DFT results

When rhombohedral Cd5Zn2Te7 (R3m) is calculated with HSE06, the calculated E_g is 1.56 eV.
When hexagonal K2NaBi (P63/mmc) is calculated with BEEF-vdW, the calculated E_g is 0.00 eV.
When B4N2PBi (Cm) is calculated with r2SCAN, the calculated E_g is 0.00 eV.
We ran HSE06 on Al4AsSb3 (R3m) and found that its calculated E_g is 1.08 eV.
We ran HSE06 on trigonal Sr2NiF6 (P-3m1) and found that its calculated E_g is 6.48 eV.
We ran HSE06 on monoclinic BeCuGaSe3 (Cc) and found that its calculated E_g is 2.13 eV.
When monoclinic Al2Ga2SSe5 (Cm) is calculated with PBE0, the calculated E_g is 2.02 eV.
We ran QSGW on Ca3YNP2 (Immm) and found that its calculated E_g is 1.87 eV.
We ran mBEEF on monoclinic C6Cl2N2S4 (P21/c) (at 4 GPa) and found that its calculated E_g is 0.63 eV.
When trigonal In5AlP4As2 (P3m1) (+3% (11-20) biaxial strain) is calculated with HSE06, the calculated E_g is 0.52 eV.
When rhombohedral K2MnGeF6 (R-3) (-1% (0001) biaxial strain) is calculated with GW (G0W0@HSE06), the calculated E_g is 5.82 eV.
When monoclinic Pt2AgAuGa4 (Pm) (+2% (010) biaxial strain) is calculated with LDA, the calculated E_g is 0.00 eV.